Simulation summary

Ru$_6$CaP$_4$ (space group P$\bar{6}$m2, no. 187), neutral N interstitial defect, 33-atom cell
functional: PBEsol
density of states within about 0.4 eV of the Fermi level: 0.563 states/eV per atom

Cu$_6$ScO$_8$ (space group Fm$\bar{3}$m, no. 225)
functional: mBEEF
density of states within about 0.4 eV of the Fermi level: 0.426 states/eV per atom

Au$_2$ScMg (space group P6$_3$/mmc, no. 194), neutral Mg vacancy, 32-atom cell
functional: HSE03
density of states within about 0.4 eV of the Fermi level: 0.487 states/eV per atom

Mo$_2$NbTi (space group F$\bar{4}$3m, no. 216)
functional: r2SCAN
density of states within about 0.4 eV of the Fermi level: 1.096 states/eV per atom

VNiP (space group P-62m)
functional: r2SCAN
density of states within about 0.4 eV of the Fermi level: 0.854 states/eV per atom

ScCu9Ga2 (space group C2/m), Hg substituting for Ga, 1 in 6
functional: r2SCAN
density of states within about 0.4 eV of the Fermi level: 0.445 states/eV per atom

ordered W$_{0.2}$Mo$_{0.8}$Ge$_2$ (space group Fmmm, no. 69), Bi incorporated on the Ge sublattice (next to 5 Ge, 2 Mo and 3 W), 1 in 30
functional: r2SCAN
density of states within about 0.4 eV of the Fermi level: 0.223 states/eV per atom

SnGa$_7$Ba$_2$ (space group P$\bar{4}$m2, no. 115), neutral interstitial Ga, 30-atom cell
functional: HISS
density of states within about 0.4 eV of the Fermi level: 0.215 states/eV per atom

Al$_2$Hf$_2$Si$_2$C$_5$ (space group R3m, no. 160)
functional: PBEsol
density of states within about 0.4 eV of the Fermi level: 0.165 states/eV per atom

ZnNi$_{14}$Ta (space group P4/mmm, no. 123)
functional: r2SCAN
density of states within about 0.4 eV of the Fermi level: 0.962 states/eV per atom
spin polarisation near the Fermi level: -67.63 %
largest spin moment on one atom: 0.989 μB

YGa3 (space group R-3m), Cd substituting for Ga (12-fold site), 1 in 36
functional: r2SCAN
density of states within about 0.4 eV of the Fermi level: 0.299 states/eV per atom

Pd5HgSe (space group P4/mmm)
functional: r2SCAN+SOC
density of states within about 0.4 eV of the Fermi level: 0.365 states/eV per atom

CdIr$_2$Mg$_3$Si$_2$ (space group Cm, no. 8)
functional: vdW-DF2
density of states within about 0.4 eV of the Fermi level: 0.226 states/eV per atom

Ag12GaSn3 (space group P4/mmm), neutral Ag-on-Sn antisite (site 1 of 2), 32-atom cell
functional: OFR2
density of states within about 0.4 eV of the Fermi level: 0.313 states/eV per atom

Li2Ga22Ge3 (space group P1), far pair
functional: r2SCAN
density of states within about 0.4 eV of the Fermi level: 0.343 states/eV per atom

ordered Sn$_{0.6}$Si$_{0.4}$ (space group Cm, no. 8)
functional: MVS
density of states within about 0.4 eV of the Fermi level: 0.046 states/eV per atom

V2MoCr (space group Fm-3m)
functional: r2SCAN
density of states within about 0.4 eV of the Fermi level: 0.988 states/eV per atom

Ga$_3$Sc$_5$ (space group C2/m, no. 12), Ge incorporated on the Ga sublattice (site 2 of 2), 1 in 12
functional: vdW-DF-C09
density of states within about 0.4 eV of the Fermi level: 0.932 states/eV per atom

Zn$_2$Cu$_2$La (space group I4/mmm, no. 139), Pt incorporated on the Cu sublattice, 1 in 10
functional: HSE06
density of states within about 0.4 eV of the Fermi level: 0.504 states/eV per atom

Ag$_3$Pd (space group P6$_3$/mmc, no. 194), Pt incorporated on the Ag sublattice, 1 in 18
functional: AM05
density of states within about 0.4 eV of the Fermi level: 0.334 states/eV per atom

delta-tungsten mononitride, Y incorporated on the W sublattice, 1 in 18
functional: HSE06
remark: doubtful: the cells may differ in a second way, such as a distortion that only some of them made, so their differences needn't come from the stated change
density of states within about 0.4 eV of the Fermi level: 0.311 states/eV per atom

fluorite urania, neutral Cu interstitial defect, 24-atom cell
functional: OFR2
remark: doubtful
density of states within about 0.4 eV of the Fermi level: 1.175 states/eV per atom
spin polarisation near the Fermi level: 85.43 %

PtCo$_2$Te$_4$ (space group I4$_1$/amd, no. 141), Se incorporated on the Te sublattice, 1 in 16
functional: BEEF-vdW
density of states within about 0.4 eV of the Fermi level: 0.455 states/eV per atom

Zn$_2$AgY$_5$ (space group Fmmm, no. 69)
functional: r2SCAN
density of states within about 0.4 eV of the Fermi level: 1.041 states/eV per atom